- monoclinic Ga<sub>4</sub>Y<sub>3</sub>Ge<sub>2</sub> (C2/m, no. 12): DFT-r2SCAN N(E<sub>F</sub>) 0.26 per eV per atom
- cubic sodium tungsten bronze (WNaO<sub>3</sub>): r2SCAN+U N(E<sub>F</sub>) 0.17 per eV per atom
- LaSc2Ge4 (Immm): DFT-r2SCAN N(E<sub>F</sub>) 0.38 per eV per atom
- tetragonal Ga<sub>4</sub>AgPt<sub>3</sub>Ba<sub>2</sub> (P-4m2, no. 115): DFT-r2SCAN N(E<sub>F</sub>) 0.55 per eV per atom